Simulation summary

Within TASK, interstitial hydrogen close to the interface of a-HfO2 on 1L MoS2 (0.5 Å into the amorphous HfO2 from interface 2, bonded to 1 O at charge +1, bonded to 1 S at charge -1) (remark: one site in one model; one charge is only metastable; the same calculation in HSE06 missed its lab check) is found to have a Fermi level at the +1/-1 charge-state crossover, relative to the monolayer MoS2 VBM of 2.88 eV. Mo substituting for Al near the interface of amorphous Al2O3 on single-layer MoS2 (2.9 Å into the amorphous Al2O3 from interface 1, at a site bonded to 4 O) was studied in HSE06+D3(BJ) (remark: one site in one model; not converged with the cell's size; this method missed its lab check), where its Fermi level at the +2/+1 charge-state crossover, relative to the monolayer MoS2 VBM equals 1.51 eV, its (+2/+1) defect level below EC of 1L MoS2 equals 0.61 eV, its (+2/+1) charge transition level above the a-Al2O3 VBM equals 2.18 eV and its depth of the (+2/+1) defect level below the conduction band edge of amorphous Al2O3 equals 3.26 eV. Within r²SCAN+rVV10, Mo substituting for Si near the interface of amorphous SiO2 on single-layer MoS2 (3.1 Å into the amorphous SiO2 from interface 2, at a site bonded to 4 O) (remark: one site in one model; includes a wider rearrangement of the stack; the same calculation in HSE06 missed its lab check) is found to have a Fermi level at the +1/0 charge-state crossover, relative to the monolayer MoS2 VBM of 0.35 eV.